rhombohedral Ba2I2Pt (R-3m) by r2SCAN+rVV10 => energy of formation -1.4 eV per atom
tetragonal BaINaO (P4/nmm) by HSE06 => calculated least direct gap 1.30 eV